Simulation summary

Calculations on Ga2SiS (space group I-42d) with r2SCAN+rVV10 yield a lowest Γ-point optical vibrational wavenumber of 84 cm^-1, a max. Gamma-point phonon frequency (incl. LO/TO splitting) of 421 cm^-1 and a mean infrared-active phonon frequency of 247 cm^-1.
With r2SCAN+rVV10, we obtain for ordered Ga0.75Al0.25P (space group I-42m) a lowest Γ-point optical vibrational wavenumber of 113 cm^-1 and a max. Gamma-point phonon frequency (incl. LO/TO splitting) of 467 cm^-1.
With r2SCAN+rVV10, we obtain for CaZrSi2O7 (space group C2) a lowest Γ-point optical vibrational wavenumber of 87 cm^-1 and a max. Gamma-point phonon frequency (incl. LO/TO splitting) of 1106 cm^-1.
Calculations on Sr4V4O11 (space group C2) with r2SCAN yield a lowest Γ-point optical vibrational wavenumber of 62 cm^-1.
With r2SCAN+rVV10, we obtain for NaYP4O12 (space group C2/c) a lowest Γ-point optical vibrational wavenumber of -74 cm^-1 and a max. Gamma-point phonon frequency (incl. LO/TO splitting) of 1357 cm^-1.
With r2SCAN+U, we obtain for iron phosphate-II a lowest Γ-point optical vibrational wavenumber of 131 cm^-1.
With r2SCAN+rVV10, we obtain for KCd2Br5 (space group P21/m) a lowest Γ-point optical vibrational wavenumber of 28 cm^-1 and a max. Gamma-point phonon frequency (incl. LO/TO splitting) of 230 cm^-1.
With r2SCAN+rVV10, we obtain for BaAu2SnS4 (space group C2221) a lowest Γ-point optical vibrational wavenumber of 30 cm^-1, a max. Gamma-point phonon frequency (incl. LO/TO splitting) of 353 cm^-1 and a highest principal value of the static permittivity tensor ε(0) of 13.0.